Crystal; Space group; Theory; Remark; Energy of mixing from BaO2 and SrO2 in the I4/mmm structure [meV/atom]
ordered Ba0.25Sr0.75O2; Immm, #71; RPA@r²SCAN; doubtful: the cell and its end members may not have kept one structure; 24.08